{"formula": "In3GaO6", "sg": "Ia-3", "case": "(111) surface", "xc": "r2SCAN meta-GGA", "IP [eV]": 6.41}
{"formula": "Zr3HgO", "sg": "Cmcm", "xc": "r2SCAN+rVV10", "mean atomic volume [Å3/atom]": 17.9}
{"formula": "B3 Ca4 Nd1 O10", "sg": "Cm, monoclinic", "xc": "r2SCAN+rVV10", "mean atomic volume [Å3/atom]": 12.6}
{"formula": "Ni1 O4 Sb2", "sg": "P4_2/mbc, tetragonal", "xc": "r2SCAN meta-GGA", "bulk modulus [GPa]": 66}
{"formula": "CaFe4O6", "sg": "Cmcm", "xc": "r2SCAN+rVV10", "E_f [eV atom⁻¹]": -1.92}
{"formula": "ordered Mg0.4Cd0.2Zn0.4Se", "sg": "Imm2, orthorhombic", "xc": "r2SCAN+rVV10", "phononic thermal conductivity κ_ph parallel to the crystallographic a axis at room temperature from the BTE at the r2SCAN level [W m-1 K-1]": 7.97, "BTE-calculated b-direction phonon thermal conductivity κ_ph at room temperature in r2SCAN [W m-1 K-1]": 4.89, "lattice contribution to the c-axis thermal conductivity at room temperature from Boltzmann transport theory at the r2SCAN level [W m-1 K-1]": 6.56, "cutoff MFP giving half of the total lattice thermal conductivity at room temperature by the BTE with the r2SCAN meta-GGA [nm]": 101.6, "average LTC at room temperature excluding isotope scattering, from r2SCAN Boltzmann transport calculations [W m-1 K-1]": 6.69, "Γ_4ph/Γ_total of heat-carrying phonons (r2SCAN+vdW, 300 K) [%]": 15.5}
{"formula": "ordered Mg0.25Cd0.75Se", "sg": "P-43m, cubic", "xc": "r2SCAN meta-GGA", "D_calc [g/cm³]": 4.99, "energy above the convex hull of competing phases [meV atom⁻¹]": 3, "cohesive energy per atom [eV atom⁻¹]": 2.82}
{"formula": "In3 Li1 Sc5", "sg": "P6_3/mcm, hexagonal", "xc": "r2SCAN, with independent particles", "thin-film extinction coefficient (k) at λ = 248 nm": 1.91, "film RI at 248 nm": 2.04}